First-principles data

formula & space group & system & method & DOS within ~0.2 eV of E$_{F}$ [states/eV per atom] & spin polarization near E$_{F}$ [%] & maximum local spin moment [μ_B] \\
\hline
orthorhombic MnOF & Pnma, orthorhombic & nanosheet, number of layers: 2 & r2SCAN+rVV10 & 0.165 & 100 & 3.804 \\